Simulation summary

crystal & space group & case & method & volume [Å³ per atom] \\
\hline
Y$_2$La$_2$GePTe$_2$ & Cmmm & 1 + 1 superlattice & HSE06 hybrid DFT & 29.2 \\